{"formula": "methylated amorphous SiO2 as a model for SiOCH, with 2.8 Si–CH3 nm⁻² and 1.4 OH nm⁻²", "case": "H2 adsorbed on a full inhibitor layer of butanoic acid (bound by nPrCOOH + OH* → C4H7O2* + H2O; 0.7 per nm²), slab cell with a surface area of 1.45 nm²", "xc": "HSE06-D3(BJ)//r²SCAN+rVV10", "remark": "r2SCAN+rVV10 missed its lab check on layers' densities and losses; one patch of a glass that a learned potential made; the slab may have a lower form", "molecular E_ads, negative for exothermic adsorption [eV]": -0.12}
{"formula": "bare W(110)", "case": "reaction [Cl]* + Hf(NMe2)4 → NMe2* + [Cl]Hf(NMe2)3 (Hf(NMe2)4 = tetrakis(dimethylamido)hafnium) at a full inhibitor layer of dichlorodimethylsilane (bound by SiMe2Cl2 → SiC2H6* + 2 Cl*; 2.0 per nm²), 1.48 nm² cell, gas at 10 Pa", "xc": "transition-state theory on r²SCAN+rVV10", "remark": "not checked against measurements; from a constrained structure, not a true saddle; with estimated vibrations", "log10 of the first-order pre-exponential factor for reaction of the adsorbed species in s⁻¹ at 250 °C": 8.5, "log10 of the forward rate constant from the adsorbed state (s⁻¹) at 250 °C": 1.5}